DFT results

H₂ adsorbed on Rh(111) already carrying 9.9 O adatoms per square nanometre, periodic surface cell of 1.01 square nanometres by r2SCAN+rVV10//rev-vdW-DF2 (remark: the same calculation in rev-vdW-DF2 missed its lab check on clean surfaces; it may split as it lands; the search may have missed a lower arrangement of the layer; the slab's lower magnetic state isn't used; it binds differently on the clean surface) → change in E_ads with respect to the pristine surface (positive = less strongly bound) 0.57 eV
dissociative electron ionisation of an isolated CH₃CHF molecule giving neutral CH₃CF, H⁺ and 2 outgoing electrons, parent molecule: 1-fluoroethyl radical by B2GP-PLYP-D3(BJ)//ωB97X-D3(BJ) (remark: not checked against measurements) → thermochemical threshold E_th(0 K) 17.38 eV
the reaction SiH2OC(CF3)(CHC(CF3)(O))* → hfac* + SiH2* on Ir(111), hfac: hexafluoroacetylacetonate by harmonic transition-state theory on rev-vdW-DF2 (remark: this method missed its lab check on barriers; a pose with a barely broken bond is lower; further bonds break past the saddle) → log10 k_f(200 °C) in s⁻¹ 6.7, log10 k_f(300 °C) in s⁻¹ 7.9, log10 k_f(400 °C) in s⁻¹ 8.7
ZrO₂ (polar orthorhombic Pca2₁) doped with Mg on 3.12% of the cation sublattice and charge-balanced by vacancies on 1.56% of O sites, (001) film, -3% epitaxial strain, one Zr₃₁MgO₆₃ SQS supercell by r2SCAN+rVV10 → cell volume per cation 32.55 Å³, avg. polar displacement of anions vs. ideal fluorite lattice sites 0.299 Å, average in-plane normal stress, (σ_1 + σ_2)/2, tension positive -14.6 GPa